First-principles data

Formula; Symmetry; Functional; Remark; Result
monoclinic molybdenum dibromide dioxide (MoO2Br2); Cc; HSE06 + SOC; -; undoped Seebeck coefficient with scattering by density of states (900 K) -195 μV/K
orthorhombic Li2O2Pd; Immm; r²SCAN + SOC; -; undoped Seebeck coefficient with scattering by density of states (900 K) -812 μV/K
rocksalt lead selenide; Fm-3m; HSE06 + SOC; -; "undoped Seebeck coefficient with scattering by density of states (300 K) -18 μV/K; undoped Seebeck coefficient with scattering by density of states (600 K) -20 μV/K; undoped Seebeck coefficient with scattering by density of states (900 K) -27 μV/K"
monoclinic rubidium tetrabromoaurate (RbAuBr4); P2_1/c; r²SCAN + SOC; "The undoped crystal's own electrons and holes change the coefficient by 10 μV/K or more up to 10¹⁸ per cm³ at 900 K, and the second set's often at heavier doping and lower temperature too. Those values hang on the gap, and on giving electrons and holes the same relaxation time. r2SCAN usually makes a gap too narrow. HSE06 gives these bands a gap of 2.38 eV; The holes are so heavy that they may hop rather than move in bands, which the calculation assumes"; undoped Seebeck coefficient with scattering by density of states (900 K) -376 μV/K
NbOI3; C2; r²SCAN + SOC; The undoped crystal's own electrons and holes change the coefficient by 10 μV/K or more up to 10¹⁹ per cm³ at 900 K, and the second set's often at heavier doping and lower temperature too. Those values hang on the gap, and on giving electrons and holes the same relaxation time. r2SCAN usually makes a gap too narrow. HSE06 gives these bands a gap of 1.42 eV; "undoped Seebeck coefficient with scattering by density of states (600 K) 783 μV/K; undoped Seebeck coefficient with scattering by density of states (900 K) 547 μV/K"
enargite-type Cu3S4Sb; -; r²SCAN + SOC; The undoped crystal's own electrons and holes change the coefficient by 10 μV/K or more up to 10²⁰ per cm³ at 300 K, up to 10²⁰ at 600 K and up to 10²¹ at 900 K, and the second set's often at heavier doping and lower temperature too. Those values, of which some even have their sign reversed, hang on the gap, and on giving electrons and holes the same relaxation time. r2SCAN usually makes a gap too narrow. HSE06 gives these bands a gap of 0.49 eV; "undoped Seebeck coefficient with scattering by density of states (300 K) -58 μV/K; undoped Seebeck coefficient with scattering by density of states (600 K) -35 μV/K; undoped Seebeck coefficient with scattering by density of states (900 K) -15 μV/K"
GaSiTe; R-3m; HSE06 + SOC; -; "undoped Seebeck coefficient with scattering by density of states (600 K) 584 μV/K; undoped Seebeck coefficient with scattering by density of states (900 K) 421 μV/K"
rhombohedral AsHgP; R3m; r²SCAN + SOC; The undoped crystal's own electrons and holes change the coefficient by 10 μV/K or more up to 10¹⁸ per cm³ at 600 K and up to 10¹⁹ at 900 K, and the second set's often at heavier doping and lower temperature too. Those values, of which some even have their sign reversed, hang on the gap, and on giving electrons and holes the same relaxation time. r2SCAN usually makes a gap too narrow. HSE06 gives these bands a gap of 0.70 eV; "undoped Seebeck coefficient with scattering by density of states (300 K) -640 μV/K; undoped Seebeck coefficient with scattering by density of states (600 K) -244 μV/K; undoped Seebeck coefficient with scattering by density of states (900 K) -123 μV/K"